{"compound": "Si(111) terminated with one F per outermost Si atom", "system": "etch step F2(g) → F (on a further Si) + F (on its neighbour Si and a further Si), with the surface's Si-Si parted (the first reaction of F2 near the Si-Si back bond of (*Si)2SiF2; once the site has reacted with 1 F2), 1.15 nm² supercell", "method": "rev-vdW-DF2//r2SCAN+rVV10", "remark": "r2SCAN+rVV10 missed its lab check on barriers; a lower path may exist; an adsorbed atom starts beneath the surface; another bond may react more easily", "activation barrier (from the adsorbed state) [eV]": 0.14, "transition-state energy (relative to the separated reactants) [eV]": 0.07, "reverse barrier [eV]": 5.41, "overall barrier (largest rise from any state to a later one) [eV]": 0.14}